DD-r2SCANH run on SrCa2MoN4 in Pmn21, at 2 GPa finished: calculated electronic band gap = 4.30 eV
WC run on B2 CoGa in Pm-3m, -0.75% biaxial strain in the (111) plane finished: calculated electronic band gap = 0.00 eV
SevenNet-0 (machine-learned potential) run on Ca3FeNb2O9 in P-3m1, at 6 GPa finished: cell volume per atom = 12.4 Å³/atom
HSE run on Hf4GaO8 in F-43m, -0.5% biaxial strain in the (001) plane finished: average DOS within approximately ±0.4 eV of the Fermi level = 0.203 states/eV per atom, energy relative to the unstrained structure = 0.285 meV/atom, average in-plane stress (tensile positive) = -0.578 GPa
GGA-PBEsol run on Sc3InAl2N6 in Amm2, -2.4% uniaxial strain along [010] finished: cell volume per atom = 10.4 Å³/atom
r²SCAN run on Ca4Hf3O10 in I4/mmm finished: ρ_calc = 6.102 g/cc, mean nearest-neighbour (NN) spacing = 2.146 angstrom, a = 4.063 angstrom, lattice parameter c = 28.21 angstrom, mean first-shell distance at the Ca site = 2.804 angstrom
GGA-PBEsol run on HfNbCoGe2 in C2/m finished: cell volume per atom = 15.4 Å³/atom
PET-MAD-S 1.6 (machine-learned potential) run on CuZrN2 in P3m1 finished: bulk modulus B = 204 GPa
r²SCAN run on Ga4Al2PSb5 in P3m1 finished: cell volume per atom = 27.5 Å³/atom
GGA-PBEsol run on MgAg2SiTe3S in P1 finished: electron effective mass m* = 0.13 m_e
r2SCAN-L run on TiTaRu2Al4 in P4mm finished: formation energy per atom = -0.35 eV per atom
r²SCAN run on Cr2TaNbC4 in R-3m, R-3m order with 20% unlike pairs finished: net magnetic moment μ = 0.52 μB/atom